- CsInCl₂ (space group C2/c): DFT (r2SCAN) effective mass of electrons 0.66 m₀